crystal & space group & system & theory & result \\
\hline
TaZrC2 & Pmmn & - & DFT-PBEsol & D(E) averaged from about 0.2 eV below to about 0.2 eV above E$_{F}$ 0.277 states/eV per atom \\
intermetallic NbPt$_{2}$ & #191 & under 12 GPa & DFT-HSE06 & D(E) averaged from about 0.2 eV below to about 0.2 eV above E$_{F}$ 0.896 states/eV per atom; mean Fermi speed 5.615 10⁵ m/s \\
BaSrCaS$_{3}$ (barium strontium calcium sulfide) & #12 & - & HISS & longitudinal sound speed in the polycrystalline material 5.162 km s⁻¹; aggregate shear-wave velocity V$_{S}$ 3.011 km s⁻¹; Debye temperature from elastic constants 328.8 K \\
Cu$_{2}$HgGeSe$_{2}$Te$_{2}$ & #42 & +1.6% isotropic strain within the (010) plane & DFT (LDA) & volume 25.4 Å^3/atom \\
L12 Pt$_{3}$Ti & #221 & - & sX-LDA & computed E$_{g}$ 0.00 eV \\
intermetallic Zr$_{3}$CuZn$_{2}$ & #123 & - & DFT-PBEsol & theoretical density 7.408 g/cm³; mean distance to the closest neighbouring atom 2.824 Å; lattice parameter along the a axis 3.236 Å; unit-cell parameter c 10.02 Å; average of the 8 shortest interatomic distances from the Cu site 2.802 Å \\
In3Al3NP5 & P3m1 & - & HISS & computed E$_{g}$ 0.66 eV \\
CsZnAs (cesium zinc arsenide) & #187 & - & DFT-PBEsol & C$_{13}$ 8.76 GPa; C$_{33}$ 52.77 GPa; C$_{44}$ 13.83 GPa; polycrystalline Poisson's ratio ν (Hill average) 0.234; longitudinal sound speed in the polycrystalline material 3.506 km s⁻¹; aggregate shear-wave velocity V$_{S}$ 2.066 km s⁻¹ \\
Ta$_{2}$WMoN$_{4}$ (tantalum tungsten molybdenum nitride) & #156 & - & PET-OMAD-S (machine-learned potential) & volume 10.3 Å^3/atom \\
Sc2AlN3 & P-3m1 & -1.5% biaxial strain in the (0001) plane & DFT-PBEsol & strain energy per atom 8.070 meV atom⁻¹; direction-averaged in-plane stress σ$_{ip}$ (positive for tension) -8.563 GPa \\
Mn$_{2}$SnS$_{4}$ (manganese tin sulfide) & #65 & +0.75% shear, axes [010] and [100] & AM05 & maximum site-projected spin moment 4.182 μB \\
Sn$_{2}$Zn$_{3}$Te$_{5}$ (tin zinc telluride) & #119 & - & DFT-r2SCAN & volume 34.5 Å^3/atom \\